Simulation summary

At the MACE-MPA-0+D3(BJ) (machine-learned potential) level, wurtzite BN (+2.25% shear strain between [1-100] and [11-20]) shows an energy relative to the unstrained cell of 3.181 meV/atom and a shear stress of 7.842 GPa.
According to PBEsol, cooperite (PtS) (-1.5% uniaxial strain along [100]) has an energy relative to the unstrained cell of 2.179 meV/atom and a uniaxial stress, positive in tension of -2.283 GPa.
At the r2SCAN level, alpha-B (R-3m) (+2.4% biaxial strain in the (0001) plane, other dimensions held) shows an energy relative to the unstrained cell of 13.91 meV/atom and a mean in-plane stress, positive in tension of 12.07 GPa.
At the GFN1-xTB (tight binding) level, SnSiGe₂ (R3m) (+3% biaxial strain in the (0001) plane, other dimensions held) shows an energy relative to the unstrained cell of 19.21 meV/atom and a mean in-plane stress, positive in tension of 3.672 GPa.